First-principles data

Calculations on a Zn atom (bonded to 4 O; 3.71 Å from the defect) at an O vacancy (charge 0; the missing O was bonded to 1 In and 2 Ga; nearest metals Ga at 1.7 Å, In at 2.0 Å, Ga at 2.1 Å, Ga at 3.0 Å and Zn at 3.3 Å) in a-InGaZnO$_{4}$ (cooling rate 270 K/ps) with LAK on r²SCAN geometries (remark: such values missed their lab check; a learned potential made the glass) yield an electric quadrupole interaction constant C_Q(⁶⁷Zn) of -18.2 MHz.